reaction Ir(MeCp)(cod)* + O* → Ir(cyclo[C(CH2)CHCHCHCH])(cod)* + OH* on Ir(111), cod: 1,5-cyclooctadiene; rev-vdW-DF2 (remark: this method puts whole depositions too far uphill); reaction energy (each species adsorbed separately) -2.59 eV
monoclinic ZrO2, magnesium atom occupying a zirconium lattice site (MgZr), q = -2; GGA-PBEsol; on-site force constant of Mg (softest direction) 5.9 eV/Å²; on-site force constant of Mg (intermediate direction) 7.1 eV/Å²; on-site force constant of Mg (stiffest direction) 8.6 eV/Å²
Y/Ta co-doped tetragonal HfO2 (P42/nmc) with 6.25% Y and 6.25% Ta on the cation sites, film constrained in plane to the (001) net of the polar phase, biaxially strained by 0%, own lowest-energy orientation, alloy modeled by one Hf28Y2Ta2O64 SQS; LDA (remark: not checked against measurements; the tetragonal cell is distorted, and is tetragonal only on average); shortest edge of the pseudocubic cell 4.989 Å; middle edge of the pseudocubic cell 5.024 Å; longest edge of the pseudocubic cell 5.189 Å
β-Si3N4, boron atom occupying a silicon lattice site neighboring a phosphorus atom occupying a silicon lattice site (BSi–PSi), minimum-energy configuration at every charge state; HSE (remark: the supercell may bias an open shell's anisotropy; its two charges lie on unlike sites or axes; it may have changed its form; not checked against measurements); transition level above the valence band top at +2% biaxial strain in the (001) plane (+1/0) 0.578 eV